[HSE06 hybrid DFT] monoclinic Ga2O3, C–vacancy complex (C_{O}–Vac_{O}), on the O site with 3 Ga neighbours at a mean 1.91 Å and the O site with 4 Ga neighbours at a mean 2.01 Å, net spin 0 μB at charge +2 and 1 μB at charge +1, in a metastable form at charge +2 (remark: one charge is never the lowest (negative U); such values missed their lab check): relaxation energy in charge state +2, from the equilibrium geometry of charge state +1 = 0.93 eV, HR factor, q = +2, starting at the q = +1 geometry = 20, accepting-mode phonon energy ħΩ for charge state +2, along the +2/+1 configuration coordinate = 40 meV, relaxation energy in charge state +1, from the equilibrium geometry of charge state +2 = 0.95 eV, HR factor, q = +1, starting at the q = +2 geometry = 20, accepting-mode phonon energy ħΩ for charge state +1, along the +2/+1 configuration coordinate = 40 meV
[optB86b-vdW on r²SCAN geometries] RuSi in No. 221, Cu replacing Ru (Cu_{Ru}), rich limits set by the pure elements or spontaneous vacancies, ignoring other compounds (remark: not checked against measurements): dissolution energy of Cu from bulk Cu (Ru-rich) = 1.87 eV, dissolution energy of Cu from bulk Cu (Si-rich) = 1.27 eV
[RPBE] MoB in No. 141 (remark: not checked against measurements): ρλ along the a axis at constant λ = 9.37 ×10⁻¹⁶ Ω m², ρ₀λ product along c (constant mean free path approximation) = 14.0 ×10⁻¹⁶ Ω m², direction-averaged ρ₀λ product (constant mean free path approximation) = 10.5 ×10⁻¹⁶ Ω m²
[LDA on r²SCAN+rVV10 geometries] short-circuited NbN(111)/Hf0.5Zr0.5O2(001)/NbN(111) capacitor with a polar Pca2_1 film and Nb-terminated electrodes, 8 cation planes thick, ordered alloy, rock-salt NbN strained to fit the film, abrupt single-domain model, polarization counted from cubic fluorite (remark: the same calculation in r2SCAN+rVV10 missed its lab check; an electrode reconstructed; a band edge may be pinned at the Fermi level; electrons in the film probably pin an interface's barrier; includes any change in the interface's bonding): change in electron Schottky barrier height on polarization reversal (P away from minus toward the electrode) = 0.41 eV
[transition-state theory with Eckart tunneling on r²SCAN-D4//ωB97X-D3(BJ)] gas-phase protolysis Ru(Me-amd)2(CO)2 + HCOOH → Ru(Me-amd)(HCOO)(CO)2 + HMe-amd, HMe-amd: N,N'-dimethylacetamidine, Me-amd: N,N'-dimethylacetamidinate (remark: the same calculation in ωB97M-V missed its lab check on rates): log10 of the bimolecular rate constant in cm³/(molecule·s) at 100 °C (high-pressure limit) = -16.3, log10 of the bimolecular rate constant in cm³/(molecule·s) at 200 °C (high-pressure limit) = -16.1, log10 of the bimolecular rate constant in cm³/(molecule·s) at 300 °C (high-pressure limit) = -15.9, log10 of the bimolecular rate constant in cm³/(molecule·s) at 400 °C (high-pressure limit) = -15.8
[RPBE//r²SCAN+rVV10] CuCl2 bulk in C2/m, etch reaction CuCl2(s) + 2 PF3(g) → CuCl2(PF3)2(g) (remark: only r2SCAN+rVV10 has a lab check's verdict): energy change of the overall reaction per etched atom = 0.20 eV
[HSE06 on r²SCAN geometries] amorphous In-Ga-Zn oxide (In:Ga:Zn = 3:2:1), Ga atom (bonded to 5 O at 1.87 to 2.01 Å), defect-free, quenched sample 8 (remark: such values missed their lab check; a learned potential made the glass): ⁷¹Ga quadrupolar coupling constant C_Q = -7.9 MHz
[rev-vdW-DF2] loss of one H atom from adsorbed CH2N to the Si/Ti-terminated Ti5Si3(0001) surface, leaving HCN* and H* (remark: the program warned about an electronic state): length of the breaking C-H bond in the transition state = 1.64 Å, ν_imag of the transition state (magnitude, slab frozen) = 834 cm^-1, Q_ads^TS (Bader, net) = -1.79 e, zero-point energy correction to the forward activation energy = -0.13 eV
[r2SCAN meta-GGA] Zn diffusion in bulk hcp Ru (remark: this method missed its lab check): energy difference between substitutional Zn and the most stable state of Zn there = 0.00 eV, relative energy of the substitutional Zn–vacancy pair on Ru sites, referenced to the most stable Zn state there = 2.55 eV
[harmonic transition-state theory on rev-vdW-DF2] the reaction Ir(CH2CHCH2)3* → Ir(CH2CHCH2)2(CH2CHCH)* + H* on Ir(100) (remark: this method missed its lab check on barriers): lg(k_fwd/s⁻¹) at 200 °C = 9.1, lg(k_fwd/s⁻¹) at 300 °C = 9.9, lg(k_fwd/s⁻¹) at 400 °C = 10.5, log10 of the reverse rate coefficient in s⁻¹ per surface site at 300 °C, for unit coverages of the reacting species = -23.9, log10 of the probability of reaction per surface impingement from the gas at 300 °C = 0.0
[r2SCAN meta-GGA] alpha-Al2O3, C–Y complex (C_{Al}–Y_{Al}), in its lowest form at each charge (remark: the supercell may bias an open shell's anisotropy; not checked against measurements): dE_f/dε for biaxial strain in the (001) plane, tension positive, q = 0 = -222 meV/%, strain sensitivity of the defect formation energy under [100] uniaxial tensile stress, signed minimum over orientations (q = 0) = -117 meV/%, strain derivative of the defect formation energy for uniaxial stress along [100] (tensile strain positive), charge state 0, maximum over defect orientations = -35 meV/%
[optB86b-vdW on r²SCAN geometries] ZrC in Fm-3m, Mn on C's site, rich limits set by the pure elements or spontaneous vacancies, ignoring other compounds (remark: not checked against measurements): dissolution energy of Mn from bulk Mn (Zr-rich) = 4.69 eV, dissolution energy of Mn from bulk Mn (C-rich) = 5.88 eV
[r2SCAN meta-GGA] antipolar orthorhombic (Pbca) ZrO2 with Ca on 6.25% of the cation sites and compensating vacancies on 3.12% of the O sites, clamped to the polar phase's (001) plane at +2% biaxial strain, in its own lowest orientation, one quasi-random Zr30Ca2O62 cell (remark: not checked against measurements): shortest axis of the pseudocubic unit cell = 4.997 Å, second-longest pseudocubic lattice parameter = 5.203 Å, length of the longest pseudocubic cell edge = 5.344 Å
[r2SCAN meta-GGA] amorphous In-Zn oxide (In:Zn = 5:1), O atom (bonded to 4 In; 2.91 Å from the defect) at an O vacancy (charge +2; the missing O was bonded to 3 In; nearest metals In at 2.3 Å, In at 2.5 Å, In at 2.8 Å, In at 3.2 Å and In at 3.2 Å) (remark: not checked against measurements; a learned potential made the glass; without the cell's charged background, about 0.2 eV higher per unit of positive charge; with the core hole its sign may differ): O 1s BE shift (initial state only) vs. mean O BE of the defect-free film = 0.31 eV, ΔEB(O 1s, initial state) with respect to the same site in the defect-free cell = 0.21 eV
[r²SCAN+rVV10] aminated monoclinic HfO2(001) with 3.8 bridging NH2 and 3.8 bridging OH per nm², band of the scissor of NH2 bonded to two Hf (2 modes per cell) at the reacting site before the step N-H* + MoO2Cl2 → N-MoO2Cl* + HCl, 1.1 nm² cell (remark: such values missed their lab check in r2SCAN+rVV10): harmonic vibrational frequency (intensity-weighted average) = 1560 cm^-1, harmonic wavenumber after deuteration (H → D) = 1148 cm^-1
[GGA-PBEsol] NbOI2 monolayer (NbOI2 structure type), at +2% strain along the halogen-bridged axis with the other axis held, relaxed from a polar start (remark: not checked against measurements): VBM energy with the top-side vacuum level set to zero = -5.206 eV, CB edge position vs. top vacuum level = -4.613 eV
[r²SCAN + one-dimensional multiphonon theory with HSE06 coupling] zinc-blende CdTe, Ru replacing Cd (Ru_{Cd}), net spin 1 μB at charge +1 and 2 μB at charge 0, in a metastable form at charge 0 (remark: the carrier changes its orbital on the way; from an extrapolated curve; such values missed their lab check badly, and real capture can be far faster): hole trapping cross-section at room temperature, direct multiphonon mechanism, trap charge 0 before capture = 5.9e-16 cm²
[HSE06 on r²SCAN+rVV10 geometries] vacancy-compensated Gd-doped Pca2₁ Hf0.5Zr0.5O2, Gd on 12.5% of cation sites and vacancies on 3.12% of O sites, (001) film at 0% biaxial strain, one quasi-random Hf14Zr14Gd4O62 cell, lowest unconstrained path found for polarization reversal in 32 formula units (remark: not checked against measurements): polarization switching barrier = 68.2 meV per formula unit
[RPBE ΔSCF on r²SCAN+rVV10 geometries] uncovered (110) face of molybdenum, Al atom (bonded to C, and to 3 Mo of the surface) of intact adsorbed AlHMe2, coverage 0.89 per nm² (remark: its lab check passed, but had no case like this; partly dissociated, with a bond stretched by over 18%; its calibration, in a metal, may not carry over; at best metastable, as a reacted form is lower): Al 2p3/2 binding energy (referenced to the Fermi level, calibrated to one measured line) = 72.64 eV
[r2SCAN meta-GGA] wurtzite AlN in No. 186, O–Si complex (O_{N}–Si_{Al}), charge 0, Cs symmetry, local vibrational mode: the highest of 2, mostly of atoms other than the defect's O and Si, in a phonon gap (remark: its lab check passed, but had no case like this): ω_harm = 600 cm^-1, harmonic LVM frequency ω with ³⁰Si instead of ²⁸Si as the defect Si atom = 598 cm^-1
[binary-encounter-Bethe (BEB) theory on G0W0 levels//ωB97X-D3(BJ)] gaseous IrH(PF3)2, name: hydridobis(trifluorophosphine)iridium (remark: not checked against measurements): rate coefficient for ionization by electron impact (Maxwell–Boltzmann distribution, k_BT_e = 2 eV) = 5.9e-16 m³/s, rate coefficient for ionization by electron impact (Maxwell–Boltzmann distribution, k_BT_e = 3 eV) = 4e-15 m³/s, rate coefficient for ionization by electron impact (Maxwell–Boltzmann distribution, k_BT_e = 5 eV) = 2.3e-14 m³/s, rate coefficient for ionization by electron impact (Maxwell–Boltzmann distribution, k_BT_e = 10 eV) = 1.2e-13 m³/s
[HSE06 hybrid DFT] BN in F-43m, B on N's site, net spin 1 μB at charge +1 and 2 μB at charge 0 (remark: the spin is unsure): mass-weighted atomic displacement between the relaxed +1 and 0 charge states = 0.99 amu^½ Å, peak atomic displacement for the +1/0 charge-state pair = 0.22 Å
[HSE06 on r²SCAN geometries] amorphous Ga-Zn mixed oxide with a molar Ga-to-Zn ratio of 2:1, Ga atom (bonded to 4 O; 1.89 Å from the defect) at an O vacancy (charge +2; the missing O was bonded to 3 Ga; nearest metals Ga at 1.9 Å, Ga at 1.9 Å, Ga at 2.1 Å, Ga at 3.2 Å and Zn at 3.5 Å) (remark: such values missed their lab check; a learned potential made the glass; includes a lasting rearrangement of the glass): ⁷¹Ga quadrupolar coupling constant C_Q = 12.8 MHz
[HSE06-D3(BJ) on r²SCAN+rVV10 geometries] one P atom on free-standing monolayer h-BN with a four-atom hole (one N and its three neighbours) whose 6 rim atoms are replaced by O, at the transition state for passing through: net magnetic moment = 3 Bohr magnetons, calculated E_gap(Γ) for a sheet supercell of 68 atoms = 2.07 eV